Computed values

K₂PaV₂O₇ [C2/m]
functional: r2SCAN+U
hole effective mass along the b axis: 1.2 m₀
hole mass 5° off the c-axis: 2.9 m₀
hole mass 5° off the bc-plane normal: 6.8 m₀

CaNiTi₂O₆ [C2/c]
functional: r2SCAN+U
valence-band hole effective mass at an angle of 9° to the reciprocal axis c*: 1.8 m₀
hole effective mass mh* at 9° from [100]: 4.3 m₀
hole effective mass along the b axis: 46 m₀